Computed values

## orthorhombic WPd2 [Immm]
rev-vdW-DF2 results
calculated band gap: 0.0 eV